Ga2CS (#160), +1% strain applied along the [0001] axis by PBEsol => average volume per atom 16.4 A^3/atom
YIn5N6 (#164) by r2SCAN => average volume per atom 13.0 A^3/atom
Ti5Nb (#47) by optB88-vdW (remark: doubtful: it relaxed to a cell whose proportions differ from the given one's by over 8%) => average volume per atom 17.3 A^3/atom
LiLaMo2O8 (I-4), at 8 GPa by PBEsol => average volume per atom 11.9 A^3/atom
Zn4TeO7 (F-43m) by SevenNet-l3i5 (machine-learned potential) => average volume per atom 13.8 A^3/atom
Sr3Ti2ZrO9 (P4/mmm), at 2 GPa by PBE => average volume per atom 12.9 A^3/atom
Al2InGa3N3P3 (#157) by r2SCAN => average volume per atom 15.9 A^3/atom
WPtS2Se2 (C2/m) by r²SCAN+rVV10 => average volume per atom 20.6 A^3/atom